r2SCAN+D4+SOC predicts that the (001) facet of CuIn₂Sb₂ (space group P2₁/c, #14) (5.6-Å-thick slab) (remark: doubtful: it includes the strain energy of another functional's geometry) has a surface energy σ of 0.5 J m⁻².
PBEsol predicts that the (010) facet of Hg₂Zn₃Te₅ (space group Cm, #8) (4.4-Å-thick slab) has a surface energy σ of 0.2 J m⁻².
PBEsol predicts that the (001) facet of MnBiSe₂Br (space group Pnma, #62) (12.7-Å-thick slab) (remark: not the ground state) has a surface energy σ of 0.4 J m⁻².
PBEsol gives the (110) facet of Sr₂Mn₂SnO₈ (space group C2/m, #12) (5.2-Å-thick slab) a surface energy σ of 0.8 J m⁻².
r2SCAN+rVV10 gives the (112̄0) facet of Fe₂CoNi (space group R3m, #160) (4.9-Å-thick slab) (remark: doubtful: it includes the strain energy of another functional's geometry) a surface energy σ of 2.6 J m⁻².
LDA predicts that the (110) facet of Ga₂AsSb (space group Pmn2₁, #31) (8.1-Å-thick slab) (remark: doubtful: it includes the strain energy of another functional's geometry) has a surface energy σ of 0.9 J m⁻².
SevenNet-0 (machine-learned potential) gives the (112̄0) facet of MgY₂GeO₆ (space group R3̄, #148) (5.4-Å-thick slab) a surface energy σ of 0.9 J m⁻².
r²SCAN predicts that the (101) surface of V6Ga2C (space group I4/mmm) (17.6 Å film) has a surface energy σ of 2.5 J m⁻².
r2SCAN+D3(BJ)-ATM gives the (001) facet of Lu₂ZrO₅ (space group Cmcm, #63) (10.7-Å-thick slab) a surface energy σ of 1.6 J m⁻².
r²SCAN predicts that the (010) surface of La2In (space group Pnma) (5.5 Å film) has a surface energy σ of 0.7 J m⁻².
r²SCAN gives the (110) facet of Co₄PtAl₅ (space group P4/mmm, #123) (7.9-Å-thick slab) (remark: doubtful) a surface energy σ of 2.1 J m⁻².
SG4 predicts that the (001) facet of CaLa₄N₄ (space group I4/m, #87) (5.3-Å-thick slab) (remark: doubtful: it includes the strain energy of another functional's geometry) has a surface energy σ of 0.4 J m⁻².
PET-OMAD-S (machine-learned potential) predicts that the (100) facet of stannite Ag₂CdGeSe₄ (space group I4̄2m, #121) (14.7-Å-thick slab) has a surface energy σ of 0.5 J m⁻².
PET-OMat-S (machine-learned potential) predicts that the (101) surface of PrCo2B2 (space group I4/mmm) (6.6 Å film) has a surface energy σ of 2.1 J m⁻².
PBEsol predicts that the (100) surface of Nb8Ni (space group I4/mmm) (14.3 Å film) has a surface energy σ of 2.8 J m⁻².
vdW-DF3-opt2 gives the (111) facet of Ti₃In (space group Pm3̄m, #221) (11.9-Å-thick slab) (remark: doubtful: it includes the strain energy of another functional's geometry) a surface energy σ of 1.9 J m⁻².